Computed values

MoN2F4 in P-1, at a pressure of 1 GPa; r2SCAN+rVV10; maximum atom-resolved spin moment: 1.199 Bohr magnetons
Al4AsN3 in P3m1; PBEsol; formation energy: -0.98 eV atom⁻¹
WMo5Nb2Ta4 in I4/mmm; PBEsol; compression modulus: 245 GPa
ZnCu2CdO4 in P-42m; PBEsol+SOC; net spin moment: 0.24 μB/atom
Ga2InP3 in C222_1; PET-OMat-S (machine-learned potential); mean phonon thermal conductivity κph at a temperature of 300 K: 35.19 W m-1 K-1; isotropic average of the lattice thermal conductivity tensor at 300 K in the absence of isotopic disorder: 36.17 W m-1 K-1
GaAu3Sr2 in Pmm2; HSE06; softest optical mode frequency at q = 0 (negative if unstable): 45.76 cm-1
Ti4PbO9 in C2; PBEsol; mh* (harmonic average over directions): 3.045 m₀; isotropic shear modulus μ (Hill approximation): 18.32 GPa; VRH-averaged elastic modulus E: 50.96 GPa; Voigt-Reuss-Hill Poisson ratio ν_VRH: 0.390; aggregate compressional wave velocity VP: 4.618 km s⁻¹
SnGaK in P6_3/mmc; BEEF-vdW; second-order elastic constant C12: 19.34 GPa; second-order elastic constant C13: 4.46 GPa; second-order elastic constant C33: 27.18 GPa; second-order elastic constant C44: 7.90 GPa; Voigt-Reuss-Hill Poisson ratio ν_VRH: 0.225; aggregate compressional wave velocity VP: 3.357 km s⁻¹